DFT results

crystal & symmetry & theory & formation enthalpy [eV/atom] \\
\hline
NbCoP & P63/mmc & r²SCAN & -0.66 \\
NaMgPtSi & P63mc & r²SCAN & -0.52 \\
orthorhombic cobalt beryllium phosphide (Co₃Be₂P) & P2₁2₁2₁ & r²SCAN & -0.28 \\
cubic rubidium lithium lutetium chloride (Rb₂LiLuCl₆) & Fm-3m & r2SCANh & -2.42 \\
CsLi3Zn2Se4 & Imm2 & r²SCAN & -1.21 \\
tetragonal copper tungsten oxide (Cu₂WO₄) & P4/nbm & r²SCAN & -1.41 \\
trigonal sodium cobalt selenide (NaCo₂Se₂) & P-3m1 & r²SCAN & -0.49 \\
hexagonal lutetium copper oxide (LuCuO₂) & P6₃/mmc & r2SCANh & -2.62 \\